Crystal  Space group  Case  Method  Electron effective mass [m₀]
CsMg2Cd2As3  P-4m2  -  rSCAN  0.13
Rb2BaSn2Se4  C2/m, no. 12  -  r²SCAN  0.33
Rb2GeClBr5  I4mm, no. 107  (001) biaxial strain, ε_∥ = +2.4%, ε_⊥ = 0  HSE06  0.49
Sr2CaNP  Imma, no. 74  at the lattice parameters of Sr2CaNAs  HSE06  0.24